First-principles data

GaAl2 (No. 139) (uniaxial [100] strain of -0.8%) was studied in PBEsol (remark: doubtful: the k-mesh, or the interpolation on it, may be too coarse), where its average DOS within approximately ±0.2 eV of the Fermi level equals 0.344 states/eV per atom, its Fermi velocity averaged over the Fermi surface equals 13.33 10⁵ m/s, its strain energy per atom equals 0.246 meV/atom and its longitudinal stress in uniaxial tension (+) or compression (−) equals -0.771 GPa.
CoNi2Si6 (No. 164) (-0.75% equibiaxial strain in (0001)) was studied in LDA, where its average DOS within approximately ±0.2 eV of the Fermi level equals 0.194 states/eV per atom.
Within LAK, NbSiC2 (P3m1) (-2.4% biaxial strain in the (0001) plane) is found to have an average DOS within approximately ±0.2 eV of the Fermi level of 0.220 states/eV per atom.
SnGe5 (No. 44) was studied in rev-vdW-DF2, where its average DOS within approximately ±0.2 eV of the Fermi level equals 0.056 states/eV per atom.
Within PBE, ZrWS2 (No. 25) (uniaxial [010] strain of -2%) is found to have an average DOS within approximately ±0.2 eV of the Fermi level of 0.519 states/eV per atom, a Fermi velocity averaged over the Fermi surface of 4.708 10⁵ m/s and a longitudinal stress in uniaxial tension (+) or compression (−) of -4.862 GPa.
TiCu (P-6m2) (-2.4% biaxial strain in the (0001) plane) was studied in PBEsol, where its average DOS within approximately ±0.2 eV of the Fermi level equals 0.940 states/eV per atom, its Fermi velocity averaged over the Fermi surface equals 3.276 10⁵ m/s and its mean in-plane normal stress in the tension-positive convention equals -6.163 GPa.
Within PBE, delta′-niobium mononitride (No. 194) is found to have an average DOS within approximately ±0.2 eV of the Fermi level of 0.197 states/eV per atom and a Fermi velocity averaged over the Fermi surface of 4.758 10⁵ m/s.
Within r2SCAN, TiTaCoAl3 (No. 38) (+0.75% equibiaxial strain in (010)) is found to have an average DOS within approximately ±0.2 eV of the Fermi level of 0.409 states/eV per atom, a strain energy per atom of 1.012 meV/atom and a mean in-plane normal stress in the tension-positive convention of 1.562 GPa.
CoNiCu2 (No. 166) was studied in LDA, where its average DOS within approximately ±0.2 eV of the Fermi level equals 1.031 states/eV per atom, its Fermi velocity averaged over the Fermi surface equals 2.854 10⁵ m/s, its spin polarization around the Fermi energy equals -51.28 % and its highest spin magnetic moment among all atomic sites equals 1.445 Bohr magnetons.
zinc germanium nitride (No. 187) (cell parameters taken from ZnSiN2) was studied in optB88-vdW, where its average DOS within approximately ±0.2 eV of the Fermi level equals 0.304 states/eV per atom and its Fermi velocity averaged over the Fermi surface equals 3.778 10⁵ m/s.
PbSiCSn (No. 25) was studied in vdW-DF-cx, where its average DOS within approximately ±0.2 eV of the Fermi level equals 0.286 states/eV per atom and its Fermi velocity averaged over the Fermi surface equals 8.693 10⁵ m/s.
Within LDA (VWN), LuZnTlC2 (No. 115) (remark: doubtful) is found to have an average DOS within approximately ±0.2 eV of the Fermi level of 0.330 states/eV per atom.
Within PBE, NaLiMo2O4 (C2/m) (-1.6% biaxial strain in the (100) plane) (remark: doubtful) is found to have an average DOS within approximately ±0.2 eV of the Fermi level of 0.107 states/eV per atom.
Nb2TiVSi4 (No. 25) was studied in PBE, where its average DOS within approximately ±0.2 eV of the Fermi level equals 0.489 states/eV per atom.
NbZrCN (No. 123) was studied in AM05, where its average DOS within approximately ±0.2 eV of the Fermi level equals 0.357 states/eV per atom and its Fermi velocity averaged over the Fermi surface equals 7.907 10⁵ m/s.
AlWCo4 (F-43m) was studied in r2SCAN, where its average DOS within approximately ±0.2 eV of the Fermi level equals 0.977 states/eV per atom, its spin polarization around the Fermi energy equals -34.35 % and its highest spin magnetic moment among all atomic sites equals 1.379 Bohr magnetons.
Within r2SCAN, TiCrCN (R3m) (remark: not the ground state) is found to have an average DOS within approximately ±0.2 eV of the Fermi level of 0.360 states/eV per atom, a Fermi velocity averaged over the Fermi surface of 3.718 10⁵ m/s, a spin polarization around the Fermi energy of 51.72 % and a highest spin magnetic moment among all atomic sites of 2.209 Bohr magnetons.
Within PBEsol, Ni2NBr (No. 115) is found to have an average DOS within approximately ±0.2 eV of the Fermi level of 0.724 states/eV per atom and a Fermi velocity averaged over the Fermi surface of 2.304 10⁵ m/s.
Within LDA, technetium mononitride (No. 194) is found to have an average DOS within approximately ±0.2 eV of the Fermi level of 0.641 states/eV per atom and a Fermi velocity averaged over the Fermi surface of 5.467 10⁵ m/s.
TiTaC2 (No. 166) was studied in PBEsol, where its average DOS within approximately ±0.2 eV of the Fermi level equals 0.292 states/eV per atom and its Fermi velocity averaged over the Fermi surface equals 6.745 10⁵ m/s.
MnFePt6 (No. 123) was studied in r2SCAN, where its average DOS within approximately ±0.2 eV of the Fermi level equals 0.536 states/eV per atom, its spin polarization around the Fermi energy equals 13.04 % and its highest spin magnetic moment among all atomic sites equals 4.195 Bohr magnetons.
Within PBE, YNi2P2 (No. 139) is found to have an average DOS within approximately ±0.2 eV of the Fermi level of 0.313 states/eV per atom.
InGaN2 (No. 123) (cell parameters taken from InScN2) was studied in PBE (remark: doubtful), where its average DOS within approximately ±0.2 eV of the Fermi level equals 0.133 states/eV per atom.
Within LDA, CdGePAs (No. 160) (at 2 GPa) is found to have an average DOS within approximately ±0.2 eV of the Fermi level of 0.191 states/eV per atom and a Fermi velocity averaged over the Fermi surface of 4.248 10⁵ m/s.
ZrTiGe2 (Amm2) was studied in LDA, where its average DOS within approximately ±0.2 eV of the Fermi level equals 0.421 states/eV per atom.
Within PBE, CdSnSSe (No. 25) (cell parameters taken from PbSnSSe) is found to have an average DOS within approximately ±0.2 eV of the Fermi level of 0.125 states/eV per atom.
LiIn3Ga3Bi (P4mm) was studied in WC, where its average DOS within approximately ±0.2 eV of the Fermi level equals 0.414 states/eV per atom.
MnGe4Se2Te3 (No. 107) was studied in PBE (remark: doubtful), where its average DOS within approximately ±0.2 eV of the Fermi level equals 0.077 states/eV per atom and its spin polarization around the Fermi energy equals 27.63 %.
Within RPBE, CdTiO2S (No. 123) is found to have an average DOS within approximately ±0.2 eV of the Fermi level of 0.138 states/eV per atom, a VRH shear modulus G of 59.23 GPa, an E_Hill of 150.3 GPa, a c11 of 337.5 GPa, a c12 of 109.7 GPa and a c13 of 33.88 GPa.
HfWNbC3 (P3m1) was studied in PBE, where its average DOS within approximately ±0.2 eV of the Fermi level equals 0.357 states/eV per atom, its directionally averaged bare plasma frequency equals 4.626 eV, its Drude plasma frequency for light polarized in the basal plane equals 4.535 eV, its free-carrier plasma energy in the c direction equals 4.805 eV, its bulk resistivity × MFP, directional mean equals 13.10 10⁻¹⁶ Ω m² and its ρ_0λ within the basal plane equals 13.29 10⁻¹⁶ Ω m².
K2OsI5Br (No. 107) was studied in r2SCAN, where its average DOS within approximately ±0.2 eV of the Fermi level equals 0.257 states/eV per atom, its spin polarization around the Fermi energy equals -99.75 % and its highest spin magnetic moment among all atomic sites equals 1.563 Bohr magnetons.
Within WC, B2 platinum manganese (remark: not the ground state; doubtful) is found to have an average DOS within approximately ±0.2 eV of the Fermi level of 0.738 states/eV per atom, a Fermi velocity averaged over the Fermi surface of 4.075 10⁵ m/s and a spin polarization around the Fermi energy of -51.59 %.